Computed values

When LaAlTe2 (Pm) is calculated with r2SCAN and r2SCAN+rVV10, the static dielectric constant ε0 is 22.7.

When SrPtSi (P213) is calculated with r2SCAN with spin–orbit coupling (remark: The undoped crystal's own electrons and holes change the coefficient by 10 μV/K or more up to 10²¹ per cm³ at 300 K, up to 10²¹ at 600 K and up to 10²¹ at 900 K, and the second set's often at heavier doping and lower temperature too. Those values hang on the overlap, and on giving electrons and holes the same relaxation time. HSE06 gives these bands no gap), the undoped thermopower S at 300 K with relaxation time inversely proportional to the DOS is -1 uV/K, the undoped thermopower S at 600 K with relaxation time inversely proportional to the DOS is -1 uV/K and the undoped thermopower S at 900 K with relaxation time inversely proportional to the DOS is 0 uV/K.

When free carriers (electrons) in NaLi2AsO4 (Pmn21) is calculated with r2SCAN with spin–orbit coupling, the 600 K Seebeck coefficient when doped to 1e+18 carriers per cubic centimeter is -501 uV/K, the 600 K Seebeck coefficient when doped to 1e+19 carriers per cubic centimeter is -306 uV/K and the 600 K Seebeck coefficient when doped to 1e+20 carriers per cubic centimeter is -130 uV/K.

When LiAlAs2O7 (C2) is calculated with r²SCAN, the frequency of the strongest IR mode is 847 cm^-1, the maximum IR mode intensity is 1046 km/mol, the combined IR intensity of all vibrational modes is 7404 km/mol and the maximum polar LO phonon wavenumber is 1042 cm^-1.

We ran r2SCAN+rVV10 on epsilon-indium(II) selenide (calculated at 600 K) and found that its median phonon mean free path for heat conduction is 36 nm, its median phonon group velocity (heat-carrying modes) is 1.6 km s⁻¹ and its median lifetime of heat-carrying phonons is 19 ps.

When Mn2VO9 (P21) is calculated with r2SCAN+U+rVV10 and HSE06 (remark: signs depend on the cell's orientation), the d34 coefficient is 15.3 pC/N and the d36 coefficient is 3.0 pC/N.

We ran r2SCAN+rVV10 on CsBaVS4 (Pnma) (calculated at 300 K) and found that its intragranular κ_lat along the a axis (grain size 100 nm) is 0.41 W/(m·K), its lattice thermal conductivity κL of an individual 100 nm crystallite along the b axis is 0.61 W/(m·K) and its c-axis κph within one 100 nm crystallite is 0.47 W/(m·K).

When colusite Cu13Ge3WS16 (calculated at 300 K) is calculated with r²SCAN, the frequency below which phonons contribute 50% of κL in 100 nm grains is 41 cm^-1 and the frequency below which phonons contribute 90% of κL in 100 nm grains is 60 cm^-1.

When holes in cubic SrZrO3 (Pm-3m) is calculated with HSE06 with spin–orbit coupling, the 300 K Seebeck coefficient when doped to 1e+18 carriers per cubic centimeter is 723 uV/K, the 300 K Seebeck coefficient when doped to 1e+19 carriers per cubic centimeter is 525 uV/K, the 300 K Seebeck coefficient when doped to 1e+20 carriers per cubic centimeter is 329 uV/K and the 300 K Seebeck coefficient when doped to 1e+21 carriers per cubic centimeter is 148 uV/K.

When free carriers (electrons) in AgGeF5 (C2/c) is calculated with HSE06 with spin–orbit coupling, the 300 K Seebeck coefficient when doped to 1e+18 carriers per cubic centimeter is -416 uV/K, the 300 K Seebeck coefficient when doped to 1e+19 carriers per cubic centimeter is -224 uV/K and the 300 K Seebeck coefficient when doped to 1e+20 carriers per cubic centimeter is -74 uV/K.

When Sr2Al2GeO7 (P21) is calculated with r²SCAN, the second-order elastic constant C46 is -0.2 GPa.

When YSiO (R-3m) is calculated with r²SCAN, the energy above the convex hull is 0.0 meV atom⁻¹, the cohesive energy is 6.25 eV atom⁻¹ and the density ρ is 4.28 g cm⁻³.